Computed values

Within HSE06 on r²SCAN geometries, an O atom (bonded to 3 In and 1 Zn; 3.96 Å from the defect) at an O vacancy holding two H (charge +2; as one H on metal and a hydroxyl; the missing O was bonded to 2 In, 1 Ga and 1 Zn; nearest metals In at 1.6 Å, Ga at 2.4 Å, In at 2.5 Å, Zn at 2.8 Å and In at 3.7 Å) in amorphous In-Ga-Zn oxide (In:Ga:Zn = 4:1:1) (remark: such values missed their lab check; a learned potential made the glass) is found to have a quadrupole coupling C_Q of ¹⁷O of 1.49 MHz.

C14 ScOs₂ (after r2SCAN structural relaxation) was studied in LAK, where its product ρλ of resistivity and mean free path (constant mean free path, along a) equals 17.6 ×10⁻¹⁶ Ω m², its product ρλ of resistivity and mean free path (constant mean free path, along c) equals 6.23 ×10⁻¹⁶ Ω m² and its product ρλ of resistivity and mean free path (constant mean free path, from the conductivity's mean over directions) equals 10.9 ×10⁻¹⁶ Ω m².

Within r2SCAN, a free-standing 1.68 nm diameter [111] nanowire of Al3Sc (space group Pm-3m) (92 atoms per repeat, as Al69Sc23, 300 K, current along the wire) (remark: not checked against measurements; the k-mesh may miscount a channel) is found to have a ballistic conductance of 5.84 G₀, a ballistic conductance per cross-sectional area of 0.204 ×10¹⁵ S/m², a ratio to the bulk's ballistic conductance per area of 0.374 and a ratio to the bulk's conductivity (at the same constant relaxation time) of 0.0784.

Within r²SCAN on r²SCAN+rVV10 geometries, a freestanding (111)-oriented monoclinic ZrO₂ (P21/c) thin film with a thickness of 5 cation layers (adsorbate density 1 HF/49 Å² on each face) (remark: not checked against measurements; sensitive to the arrangement of H) is found to have a magnitude of the difference between its faces' vacuum levels of 0.00 eV.